{"compound": "NaInGe₂O₆ pyroxene", "system": "O-site N (2-fold site), 1-in-24 replacement", "method": "rMS-RPBEl", "remark": "doubtful: it includes the strain energy of another functional's geometry", "substitutional energy [eV]": 4.5}
{"compound": "Heusler NbCo₂Al", "system": "Co-site Ir, 1-in-16 replacement", "method": "MACE-MPA-0 (machine-learned potential)", "substitutional energy [eV]": -0.4}
{"compound": "kesterite Cu₂ZnGeS₄", "system": "Ge-site Cr, 1-in-4 replacement", "method": "vdW-DF2", "remark": "doubtful: it includes the strain energy of another functional's geometry", "substitutional energy [eV]": -0.9}
{"compound": "Sc2MoGa5", "space_group": "I4mm", "system": "Zr substituting for Sc, 1 in 8", "method": "HSE06", "substitutional energy [eV]": 0.2}
{"compound": "Ag2FeGeSe4", "space_group": "Pm", "system": "Sb substituting for Ge, 1 in 4", "method": "HSE06", "substitutional energy [eV]": 1.1}
{"compound": "Ba₂AgO₃", "space_group": "Immm", "system": "O-site Cl (next to 2 Ag), 1-in-15 replacement", "method": "HSE06", "remark": "doubtful: the cells may differ in a second way, such as a distortion that only some of them made, so their differences needn't come from the stated change", "substitutional energy [eV]": 0.2}
{"compound": "C15 TiCo₂", "space_group": "Fd3̄m", "system": "Ti-site Cu, 1-in-8 replacement", "method": "PBEsol", "substitutional energy [eV]": 1.4}
{"compound": "Sr₂Cu₃O₅", "space_group": "Cmmm", "system": "O-site N (site 2 of 3), 1-in-20 replacement", "method": "PBEsol", "substitutional energy [eV]": 3.5}
{"compound": "Cr6MnFe", "space_group": "P4/mmm", "system": "Pt substituting for Fe, 1 in 4", "method": "PBEsol", "remark": "doubtful", "substitutional energy [eV]": 0.2}
{"compound": "Ti2SiAs3", "space_group": "P-4m2", "system": "Ta substituting for Ti, 1 in 8", "method": "rev-vdW-DF2", "remark": "doubtful: it includes the strain energy of another functional's geometry", "substitutional energy [eV]": 0.6}
{"compound": "Ba₃Hg₁₀In", "space_group": "C2/m", "system": "Hg-site Au (10-fold site), 1-in-20 replacement", "method": "r²SCAN", "substitutional energy [eV]": -0.2}
{"compound": "ZrCu₂Sn", "space_group": "P6₃/mmc", "system": "Zr-site Sc, 1-in-8 replacement", "method": "PBEsol", "substitutional energy [eV]": -0.6}
{"compound": "Cd3SSeTe", "space_group": "P63mc", "system": "Br substituting for S, 1 in 6", "method": "r2SCAN+rVV10", "remark": "doubtful: it includes the strain energy of another functional's geometry", "substitutional energy [eV]": 0.7}
{"compound": "Mg₃Cd₂Zn₃O₈", "space_group": "Pm", "system": "Zn-site In (site 3 of 3), 1-in-6 replacement", "method": "vdW-DF2", "remark": "doubtful: it includes the strain energy of another functional's geometry", "substitutional energy [eV]": 0.5}
{"compound": "GaAl₃N₂As₂", "space_group": "Pm", "system": "Al-site Zn (site 1 of 3), 1-in-12 replacement", "method": "r²SCAN", "substitutional energy [eV]": 1.1}
{"compound": "Ti₂In", "space_group": "I4/mmm", "system": "Ti-site Zr, 1-in-18 replacement", "method": "mBEEF", "remark": "doubtful: it includes the strain energy of another functional's geometry", "substitutional energy [eV]": 0.1}
{"compound": "Mn₃CoAl₄", "space_group": "P4/mmm", "system": "Al-site Cd (12-fold site), 1-in-16 replacement", "method": "r2SCAN+rVV10", "substitutional energy [eV]": 1.3}
{"compound": "WN", "space_group": "P6₃mc", "system": "W-site vanadium (site 2 of 2), 1-in-16 replacement", "method": "PBEsol", "substitutional energy [eV]": -1.9}
{"compound": "Hg4Zn2Se3Te3", "space_group": "Pm", "system": "S substituting for Se (site 1 of 3), 1 in 6", "method": "optB88-vdW", "remark": "doubtful: it includes the strain energy of another functional's geometry", "substitutional energy [eV]": -0.3}
{"compound": "Zr2WMo3", "space_group": "R-3m", "system": "Nb substituting for W, 1 in 4", "method": "mBEEF", "remark": "doubtful: it includes the strain energy of another functional's geometry", "substitutional energy [eV]": 0.1}
{"compound": "PbSnS₂", "space_group": "R3̄m", "system": "Sn-site Ga, 1-in-8 replacement", "method": "PBEsol", "substitutional energy [eV]": 0.5}
{"compound": "Pb₂Sn₄S₃Se₃", "space_group": "P2/m", "system": "Sn-site In (site 1 of 2), 1-in-8 replacement", "method": "LDA", "remark": "doubtful: it includes the strain energy of another functional's geometry", "substitutional energy [eV]": 0.0}
{"compound": "Mg₂Cd₃HgS₆", "space_group": "Cm", "system": "S-site Bi (next to 3 Cd and 1 Mg), 1-in-18 replacement", "method": "BEEF-vdW", "remark": "doubtful: it includes the strain energy of another functional's geometry", "substitutional energy [eV]": 3.4}
{"compound": "paramelaconite (Cu₄O₃)", "system": "O-site P (site 1 of 2), 1-in-12 replacement", "method": "PBEsol", "remark": "doubtful: it relaxed to a cell whose proportions differ from the given one's by over 8%", "substitutional energy [eV]": 2.6}